Simulation summary

[HISS+SOC] K2CaPbO4 (space group P2/m) (remark: without LO-TO splitting): highest optical phonon frequency at Γ = 525 cm^-1
[DFT-r2SCAN] Y4AuZn (space group P4/mmm): density ρ = 6.362 g/cm³, mean nearest-neighbour (NN) spacing = 3.071 angstrom, a-axis length = 3.571 angstrom, cell parameter along the c axis = 12.65 angstrom, average of the 8 shortest interatomic distances from the Au site = 3.085 angstrom
[DFT-PBEsol] ordered Sn0.25Ge0.75O2 (space group Immm): calculated electronic band gap = 1.20 eV
[r²SCAN0] MgAg2SnSe4 (space group I-4): calculated direct band gap = 2.030 eV
[HISS] InAl3P4 (space group P3m1), +6.75% shear strain between [0001] and [1-100]: calculated electronic band gap = 2.34 eV
[PBEsol+DMFT] TiAg4Al (space group Cmmm): largest local d moment surviving at long times in the paramagnet = 0.380 μB, max. d-shell μ_inst = 1.728 μB, mass enhancement m*/m = 1.317
[DFT-HSE06] KYIn2I5Cl (space group P1): average volume per atom = 45.7 Å³ per atom
[DFT-HSE06] Zn6SeSTe4 (space group I222): calculated direct band gap = 1.288 eV
[PET-MAD-S 1.6 (machine-learned potential)] Ta3In (space group P4/mmm), +1.2% (100) biaxial strain (remark: without LO-TO splitting): highest optical phonon frequency at Γ = 165 cm^-1
[DFT-PBEsol] BaSr3Sn2Te6 (space group Cm): calculated electronic band gap = 1.28 eV
[HSEsol] InAl6Sb3As4 (space group C2/m), under 4 GPa pressure: calculated electronic band gap = 0.00 eV
[LC-ωPBE] Pb3Ge2S2Se3 (space group R3m): calculated electronic band gap = 4.49 eV
[EV93] Fr3CsBr4Cl4 (space group Amm2): me* = 1.56 m_e
[DFT-PBEsol] BaAl2Se4 (space group I422): directionally averaged long-wavelength refractive index = 2.355, birefringence Δn (ne − no) = 0.152
[DFT-HSE06] BaAgAl2Si (space group Imm2), lattice parameters set to BaMgAl2Si values: calculated electronic band gap = 0.00 eV
[DFT-PBEsol] ordered InP0.4Sb0.6 (space group R3m) (remark: doubtful): isotropic average of the lattice thermal conductivity tensor at room temperature = 7.866 W m⁻¹ K⁻¹, κL,c(300 K) = 6.232 W m⁻¹ K⁻¹, directionally averaged lattice thermal conductivity at room temperature without isotope scattering = 7.898 W m⁻¹ K⁻¹
[DSH] CdZn2S3 (space group I-4m2), -1.5% (001) biaxial strain: calculated electronic band gap = 3.22 eV
[rVV10] W4AlC2As (space group P-6m2): near-Fermi-level density of states (DOS, window half-width ≈ 0.2 eV) = 0.593 states/eV per atom
[DFT-PBEsol] Cs2NaMoF6 (space group Fm-3m): highest spin magnetic moment among all atomic sites = 1.899 μB
[DFT-r2SCAN] AgCuTl2S4 (space group I-42m): bulk modulus B0 = 59 GPa
[PBEsol+D3(BJ)] Hg2MgTe3 (space group Imm2): average volume per atom = 33.0 Å³ per atom
[DFT-PBEsol] Sc3Pd2Zn (space group P4/mmm): bulk modulus B0 = 107 GPa
[rVV10] Tl4H4TeSe3 (space group P1): average volume per atom = 27.2 Å³ per atom
[DFT-r2SCAN] PdCo8 (space group I4/mmm), +3% biaxial strain in (001), no Poisson relaxation: near-Fermi-level density of states (DOS, window half-width ≈ 0.2 eV) = 0.724 states/eV per atom, spin polarization near EF = -61.47 %, highest spin magnetic moment among all atomic sites = 2.027 μB, E_strained − E_unstrained = 24.32 meV atom⁻¹, mean in-plane stress σ∥ (positive = tensile) = 10.69 GPa
[optB88-vdW] SnWS4 (space group R3m): average volume per atom = 20.6 Å³ per atom
[DFT-PBEsol] KNaZn2P2 (space group P-3m1): average volume per atom = 21.6 Å³ per atom
[PET-OMAD-S (machine-learned potential)] PtPdIn (space group C2/m), +1.8% shear, axes [010] and [001]: E_strained − E_unstrained = 1.060 meV atom⁻¹, shear component of the stress tensor = 1.166 GPa
[DFT-PBEsol] GaAl3P2As2 (space group R3m) (remark: without LO-TO splitting): highest optical phonon frequency at Γ = 441 cm^-1
[MACE-MPA-0 (machine-learned potential)] BaY2S2Se2 (space group Cccm) (remark: without LO-TO splitting): highest optical phonon frequency at Γ = 316 cm^-1
[mTASK] Lu2Sc3In2N7 (space group R3m): calculated direct band gap = 2.215 eV
[DFT-PBEsol] θ-tantalum(III) nitride (space group P-6m2), +1.5% biaxial strain in (10-10), no Poisson relaxation: calculated electronic band gap = 0.00 eV [experiment: unstrained TaN (ε, hexagonal B35): band gap = 0 eV (a metal, no gap)]
[DFT-PBEsol] CaLaSbTe (space group R3m) (remark: doubtful: the gap is so narrow that the bands may be inverted): directional harmonic mean hole mass ⟨1/mh*⟩⁻¹ = 0.457 m_e